With TM, we obtain for LaNiGa3 (No. 119) a calculated band gap Eg of 0.00 eV.
Calculations on Au6Ag5Cu (No. 71) with HSE06 hybrid DFT yield a calculated band gap Eg of 0.00 eV.
Calculations on the (010) surface of K2CdSbH (P21/m) (9.6 Å film) with HSE06 hybrid DFT yield a calculated band gap Eg of 1.92 eV.
With WC, we obtain for the (110) surface plane of NbW2Mo (No. 216) (d_slab = 11.2 Å) a calculated band gap Eg of 0.00 eV.
With r2SCAN+rVV10, we obtain for the (001) surface plane of V (No. 229) (d_slab = 5.9 Å) (remark: doubtful) a calculated band gap Eg of 0.00 eV. Measurements on bulk V (Im-3m) find a band gap of 0 eV (a metal, no gap).
With r2SCAN meta-GGA, we obtain for Y2PdGe (Amm2) a calculated band gap Eg of 0.00 eV.
With DFT (PBEsol), we obtain for a (10-10) slab of Sr2Pt3Zn6 (roughly 13 angstroms thick, using the ordered phase's crystallographic axes, outermost platinum atoms replaced by gold) a calculated band gap Eg of 0.00 eV.
Calculations on the (010) surface plane of InSeO3F (No. 11) (d_slab = 10.2 Å) with HSE03 yield a calculated band gap Eg of 3.93 eV.